Computed values

Q: What does r2SCAN give for the terbium scandium germanide TbScGe (I4/mmm, tetragonal)?
A: The magnitude of e²qQ/h at the Ge site is 4.58 MHz and the Ge NQR frequency ν$_{NQR}$ (highest line) is 0.763 MHz.

Task: estimate the r²SCAN+rVV10 result for the sodium barium sulfide Na$_{2}$BaS$_{2}$ (P$\bar{3}$m1, trigonal).
Answer: magnitude of e²qQ/h at the Ba site 4.40 MHz, Ba NQR frequency ν$_{NQR}$ (highest line) 2.20 MHz, EFG tensor eigenvalue V$_{zz}$ for S 0.167 ×10²¹ V/m², (V$_{xx}$ − V$_{yy}$)/V$_{zz}$ at the S site 0.00, magnitude of e²qQ/h at the S site 0.280 MHz and S NQR frequency ν$_{NQR}$ (highest line) 0.140 MHz

Q: What does r2SCAN give for MgZr3Tc2 (P4/mmm)?
A: The magnitude of e²qQ/h at the Tc site is 7.75 MHz and the Tc NQR frequency ν$_{NQR}$ (highest line) is 1.29 MHz.

Task: estimate the r²SCAN+rVV10 result for the sodium lithium lead selenide NaLiPbSe$_{2}$ (C2/m, monoclinic).
Answer: magnitude of e²qQ/h at the Li site 0.033 MHz, Li NQR frequency ν$_{NQR}$ (highest line) 0.017 MHz, EFG tensor eigenvalue V$_{zz}$ for Pb -14.0 ×10²¹ V/m² and (V$_{xx}$ − V$_{yy}$)/V$_{zz}$ at the Pb site 0.52

Task: estimate the r2SCAN result for ScZrRuAl intermetallic (P4mm, tetragonal).
Answer: magnitude of e²qQ/h at the Zr site 4.69 MHz, Zr NQR frequency ν$_{NQR}$ (highest line) 1.41 MHz, EFG tensor eigenvalue V$_{zz}$ for Ru 1.55 ×10²¹ V/m², (V$_{xx}$ − V$_{yy}$)/V$_{zz}$ at the Ru site 0.00, magnitude of e²qQ/h at the Ru site 17.2 MHz and Ru NQR frequency ν$_{NQR}$ (highest line) 5.16 MHz

Task: estimate the r²SCAN+rVV10 result for C3H10ClN3S (P-1).
Answer: magnitude of e²qQ/h at the Cl site 3.09 MHz and Cl NQR frequency ν$_{NQR}$ (highest line) 1.73 MHz

Q: What does r2SCAN give for ZrPdAg intermetallic (P6$_{3}$/mmc, hexagonal)?
A: The magnitude of e²qQ/h at the Pd site is 77.2 MHz, the Pd NQR frequency ν$_{NQR}$ (highest line) is 23.2 MHz, the EFG tensor eigenvalue V$_{zz}$ for Ag is -1.84 ×10²¹ V/m² and the (V$_{xx}$ − V$_{yy}$)/V$_{zz}$ at the Ag site is 0.00.

Q: What does r2SCAN give for MgAg$_{6}$In$_{2}$ intermetallic (P4$_{2}$/mnm, tetragonal)?
A: The magnitude of e²qQ/h at the In site is 8.99 MHz and the In NQR frequency ν$_{NQR}$ (highest line) is 1.50 MHz.